- amorphous InGaZnO₄, O atom (bonded to 1 In and 3 Zn; 3.94 Å from the defect) at an O vacancy holding two H (charge 0; as two H on metals; the missing O was bonded to 1 In, 1 Ga and 1 Zn; nearest metals Ga at 1.8 Å, Zn at 2.2 Å, In at 2.3 Å, Zn at 2.8 Å and Ga at 3.6 Å): LAK on r²SCAN geometries (remark: such values missed their lab check; a learned potential made the glass; includes a lasting rearrangement of the glass) electric quadrupole coupling constant C_Q of the O-17 nucleus 1.52 MHz
- 2H-WSe₂, Ni_W defect: hybrid DFT (HSE06) (remark: less sure for a partly filled d or f shell; this method missed its lab check) (−1/0) charge transition level above the VBM 0.68 eV, (−1/0) charge transition level below the CBM 0.84 eV
- O vacancy with added F near the amorphous HfO₂/amorphous In₂O₃ interface, 0.0 Å into the a-HfO₂ from interface 1: DFT (r2SCAN) (remark: one site in one model; shallow levels aren't counted) charge state stable throughout the band gap of amorphous In₂O₃ 1 e
- Ni-Al compound Ni₃Al (space group Pm3̄m), Bᵢ defect, B in its ground-state site, adjacent to 6 Ni, reference state: alpha-rhombohedral boron: r²SCAN+rVV10 on rescaled r²SCAN geometries (remark: not checked against measurements; run without spin, though r2SCAN would give the crystal moments) solution energy E_sol excluding zero-point energy -0.84 eV
- the reaction H2* + I* → HI* + H* on Al-terminated θ-CuAl2(001): rev-vdW-DF2 (remark: this method missed its lab check; only an estimate, as no saddle converged) Ea relative to separately adsorbed reactants 1.36 eV
- CuAu-I ordered InGaAs2 (space group P-4m2), interstitial Hf, an ordered alloy, in the lowest form on its migration path: hybrid DFT (HSE06) (remark: a rival form or path lies close; not checked against measurements) lowest principal value of the force dipole tensor at defect charge q = +2, Fermi level at the top of the valence band (positive when it dilates the crystal) 8.8 eV, elastic dipole tensor, middle principal component, q = +2, EF at VBM, positive if the defect expands the lattice 15.3 eV, elastic dipole tensor, max. principal value (q = +2, EF at VBM, > 0 for expansion) 17.4 eV
- 3R-MoS₂ (space group R3m), Wᵢ defect: r²SCAN+rVV10 with HSE06 band edges (remark: a lower state may be missing) zero-phonon transition energy for electron capture by the q = +2 defect 0.85 eV, Franck–Condon shift for electron capture at charge +2 0.06 eV, emission FWHM at 300 K for electron capture in charge state +2 0.13 eV
- O–O bond breaking (O₂* → 2 O*) on Rh(111) at an acac precoverage of 1.9 per nm², 1.57 nm² cell, acac: acetylacetonate: RPBE//rev-vdW-DF2 (remark: the clean surface's value is doubtful; the clean surface's cell may differ in width) TS energy shift, covered minus clean surface, gas-referenced 0.00 eV
- silicon (100) surface, initially bare with p(2×2) buckled dimers, with 5.1 × 10¹⁴ Br atoms/cm² adsorbed, reaction HBr(g) → Br(surface) + 1/2 H2(g), periodic surface cell, 1.18 nm² in area: rev-vdW-DF2//r²SCAN+rVV10 (remark: r2SCAN+rVV10 missed its lab check on metals) mean reaction energy between zero coverage and this coverage -1.81 eV
- wurtzite AlN, Hᵢ defect, spin magnetic moments of 1 and 0 μB in charge states 0 and -1, respectively: DD-r²SCAN (remark: one charge is never the lowest (negative U); such values missed their lab check) Franck–Condon shift dFC in charge state 0, from the geometry of charge state -1 1.28 eV, mean number of phonons emitted (Huang–Rhys factor) on relaxing in charge state 0 from the charge -1 geometry 19, ħω_eff, charge state q = 0, along the 0/-1 configuration coordinate 62 meV, Franck–Condon shift dFC in charge state -1, from the geometry of charge state 0 1.53 eV, mean number of phonons emitted (Huang–Rhys factor) on relaxing in charge state -1 from the charge 0 geometry 21, ħω_eff, charge state q = -1, along the 0/-1 configuration coordinate 71 meV
- hydrolytic scission of the Si–N linkage of Si(NH₂)₃-NHSiH₃, a molecular model of silicon nitride, facilitated by F⁻ in aqueous medium, 3 added explicit waters, c(etchant) = 1 mol/L, along the associative path: LC-ωPBE-D3(BJ)/SMD//B3LYP-D4 (remark: this method missed its lab check; the change with temperature is unreliable; ωB97M-V's Si-N barriers are far below those from measured etch rates) log₁₀(k_TST/s⁻¹) per bond (80 °C, [etchant] = 1 M) -1.1
- atomic O adsorbed on amorphous SiO2 with 2.1 OSiMe3 and 2.1 OH per nm², coverage 0.69 per nm², reacted: CH3O (with CH3 from the surface, on Si): HSE06-D3//r²SCAN+rVV10 (remark: not checked against measurements; one small patch, and a learned potential made the glass; the surface is metastable, as it has a lower form; other products may be lower) energy change on reactive adsorption of the gas-phase molecule (negative if exothermic) -5.25 eV